Calculations on O-site N (N_O) in rock-salt zinc oxide (space group No. 225) (sublattice concentration 1/16) with BLYP (remark: doubtful: the moment doesn't fit the electron count, so bands are partly filled on this k-mesh) yield a total magnetization of the cell of 0.809 μ_B and a largest single-site spin moment (m_max) of 0.207 μ_B.

With SCAN, we obtain for Al-site Cd (Cd_Al) in AlB2N3 (space group No. 119) (sublattice concentration 1/5) a calculated largest spacing between adjacent energy levels near the Fermi level of 3.342 eV and a calculated energy gap between occupied and unoccupied states of 0.000 eV.

Calculations on ordered Al0.25Ga0.75P (space group No. 215) with PBEsol+D3 yield a calculated VBM–CBM gap of 1.53 eV.

Calculations on the (11-20) surface of ZnSnN2 (space group P3m1) (3.4 Å film) with DFT-r2SCAN yield a calculated VBM–CBM gap of 1.06 eV.

Calculations on S-site Se (Se_S) (next to 1 Nb and 2 W) in Nb2WMoS8 (space group No. 25) (sublattice concentration 1/16) with r2SCAN+D3(BJ) yield a density of states within about 0.4 eV of the Fermi energy of 0.397 states/eV per atom.

Calculations on the (001) surface plane of stishovite (silica) (space group No. 136) (6.7 Å thick) with DFT-PBEsol yield a surface energy per unit area of 2.99 J/m2. As measured, SiO2 (phase not stated) has a mean surface energy of 0.307 J/m² (silica).

With DFT-PBE, we obtain for Si substituting for Sb in rhombohedral Sb (space group R-3m) (1 in 32) a ΔE_sub of 0.69 eV.

Calculations on a 2D sheet of Bi6Sb2Se7S5 with DFT-PBEsol (remark: doubtful) yield an ionisation energy of 5.87 eV.

Calculations on Sr3Ta2NbO9 (space group No. 164) with r2SCAN+rVV10 yield an enthalpy of formation of -3.18 eV/atom.

With DFT-PBE, we obtain for the Ga2AlAs2Sb (100) surface (space group No. 119) (8.4 Å thick) an ionisation energy of 4.79 eV.

With DFT-PBEsol, we obtain for Y2TaNbO8 (space group No. 1) an average electron effective mass of 1.44 mₑ.

With DFT-r2SCAN, we obtain for Nb-site Ta (Ta_Nb) in niobium monosulfide (space group No. 187) (5.56% Ta-doped) an a of 3.297 Å, a c-axis length of 3.311 Å, a mean distance between the dopant and its 6 nearest neighbours of 2.513 Å and a relative variation of the volume per atom of -0.076 %.